Computed values

[r2SCAN] B11 TiAu [P4/nmm]: elastic shear modulus = 69 GPa, elastic modulus = 180 GPa
[r2SCAN] La2Co2Ag [Cmmm]: elastic shear modulus = 20 GPa, elastic modulus = 54 GPa
[r2SCAN] Hf2ZnB2 [Cmmm]: elastic shear modulus = 137 GPa, elastic modulus = 325 GPa
[r2SCAN+rVV10] Li2AgF3 [P-3m1]: elastic shear modulus = 22 GPa, elastic modulus = 60 GPa
[r2SCAN] Fe3CoGa [R-3m]: elastic shear modulus = 75 GPa, elastic modulus = 195 GPa
[r2SCAN] Fe5Ni3 [Cmmm]: elastic shear modulus = 77 GPa, elastic modulus = 202 GPa
[r2SCAN+rVV10] metaarsenic acid (HAsO3) [P-1]: elastic shear modulus = 23 GPa, elastic modulus = 57 GPa
[r2SCAN+U] Y2V2O7 [P-1]: elastic shear modulus = 40 GPa, elastic modulus = 107 GPa
[r2SCAN+U] chromium tetrafluoride (CrF4) [C2/c]: elastic shear modulus = 14 GPa, elastic modulus = 33 GPa
[r2SCAN] PdSn [Pnma]: elastic shear modulus = 40 GPa
[r2SCAN] A15 Ti3Hg [Pm-3n]: elastic shear modulus = 77 GPa, elastic modulus = 191 GPa
[r2SCAN] Zr2TiC3 [P-3m1]: elastic shear modulus = 172 GPa, elastic modulus = 416 GPa
[r2SCAN] Sc4TeS3 [Cmmm], spin polarisation off: elastic shear modulus = 52.4 GPa, elastic modulus = 132 GPa
[r2SCAN+rVV10] sodium orthothioborate (Na3BS3) [C2/c]: elastic shear modulus = 17 GPa, elastic modulus = 42 GPa
[r2SCAN] TiMoB2 [Pmc21]: elastic shear modulus = 223.8 GPa, elastic modulus = 528 GPa
[r2SCAN] InAl3As4 [P-43m]: elastic shear modulus = 40 GPa, elastic modulus = 101 GPa